C2SiTi in P6_3mc, #186, sheared by +1.2% between the [0001] and [11-20] axes | DFT-LDA | strain energy: 0.314 meV per atom | tangential stress: 0.677 GPa